- hexagonal LiYRh<sub>4</sub> [P6<sub>3</sub>mc]: r²SCAN density 8.56 g/cm³, cohesive energy 5.04 eV/atom, states at Fermi level 0.615 per eV per atom
- monoclinic Sr<sub>6</sub>O<sub>3</sub>N<sub>2</sub> [C2/m]: PBE density 4.36 g/cm³, energy above competing phases 68 meV/atom, cohesive energy 4.35 eV/atom
- Hf3AuN [Pm-3m]: r²SCAN density 14.70 g/cm³, cohesive energy 6.47 eV/atom, states at Fermi level 0.473 per eV per atom
- tetragonal CuAlI<sub>4</sub> [I-4]: r²SCAN+rVV10 density 4.68 g/cm³, energy above competing phases -24 meV/atom, cohesive energy 2.86 eV/atom
- trigonal LiScS<sub>2</sub> [P3m1]: r²SCAN density 2.46 g/cm³, energy above competing phases 32 meV/atom, cohesive energy 4.87 eV/atom
- elpasolite K<sub>2</sub>NaAlF<sub>6</sub>: r²SCAN+rVV10 density 3.10 g/cm³, energy above competing phases -51 meV/atom, cohesive energy 4.72 eV/atom [measured: density 2.99 g/cm³ (elpasolite, given as specific gravity)]
- trigonal Na<sub>11</sub>Lu<sub>5</sub>C<sub>2</sub>P<sub>2</sub> [P-3m1]: r²SCAN density 3.43 g/cm³, energy above competing phases 48 meV/atom, cohesive energy 3.22 eV/atom, states at Fermi level 0.35 per eV per atom
- hexagonal Rb<sub>3</sub>As [P6<sub>3</sub>/mmc]: r²SCAN density 3.20 g/cm³, energy above competing phases -74 meV/atom, cohesive energy 1.68 eV/atom
- CsGa3 [I-4m2]: r²SCAN density 5.46 g/cm³, energy above competing phases -39 meV/atom, cohesive energy 2.53 eV/atom
- trigonal NaAcCu<sub>2</sub>Sb<sub>2</sub> [P-3m1]: r²SCAN density 6.84 g/cm³, cohesive energy 3.55 eV/atom, states at Fermi level 0.11 per eV per atom
- rhombohedral Bi<sub>2</sub>MgI<sub>2</sub> [R-3m]: r²SCAN+rVV10 density 6.25 g/cm³, energy above competing phases 49 meV/atom, cohesive energy 2.65 eV/atom
- BaMo6S8 [R-3]: r²SCAN density 5.33 g/cm³, energy above competing phases -12 meV/atom, cohesive energy 5.01 eV/atom, states at Fermi level 0.20 per eV per atom
- double perovskite Ba<sub>2</sub>InTaO<sub>6</sub>: r²SCAN+rVV10 density 7.80 g/cm³, energy above competing phases -78 meV/atom, cohesive energy 6.31 eV/atom
- alpha-MnAs [P63/mmc]: r²SCAN density 6.21 g/cm³, energy above competing phases -72 meV/atom, cohesive energy 3.50 eV/atom, states at Fermi level 0.40 per eV per atom [measured: density 6.17 g/cm³ (powder, 293 K)]
- hexagonal Hf<sub>6</sub>FeBi<sub>2</sub> [P-62m]: r²SCAN density 13.31 g/cm³, energy above competing phases 14 meV/atom, cohesive energy 5.47 eV/atom, states at Fermi level 0.66 per eV per atom
- alpha-ThNi<sub>2</sub>P<sub>2</sub>: r²SCAN density 8.62 g/cm³, energy above competing phases -56 meV/atom, cohesive energy 5.52 eV/atom, states at Fermi level 0.48 per eV per atom
- tetragonal ZrCd [P4/mmm]: PBEsol density 8.22 g/cm³, states at Fermi level 1.11 per eV per atom
- orthorhombic Ca<sub>8</sub>SnO<sub>6</sub> [Cmmm]: r²SCAN density 3.34 g/cm³, energy above competing phases 220 meV/atom, cohesive energy 4.99 eV/atom
- monoclinic SrZnAsP [P2<sub>1</sub>/m]: r²SCAN+rVV10 density 4.96 g/cm³, cohesive energy 3.41 eV/atom, states at Fermi level 0.023 per eV per atom
- monoclinic NbOI<sub>3</sub> [C2]: rev-vdW-DF2 density 5.25 g/cm³, energy above competing phases -4 meV/atom
- tetragonal KRh<sub>2</sub>Ge<sub>2</sub> [I4/mmm]: PBEsol density 6.73 g/cm³, states at Fermi level 0.37 per eV per atom
- tetragonal Li<sub>3</sub>Pd<sub>4</sub>Pb [P4/mmm]: r²SCAN density 9.22 g/cm³, energy above competing phases -7 meV/atom, cohesive energy 3.43 eV/atom, states at Fermi level 0.28 per eV per atom
- TeCl2 [C2]: r²SCAN+D4 density 3.51 g/cm³, energy above competing phases 210 meV/atom
- MgZrIr2 [P4/mmm]: r²SCAN density 12.68 g/cm³, energy above competing phases 42 meV/atom, cohesive energy 6.21 eV/atom, states at Fermi level 0.29 per eV per atom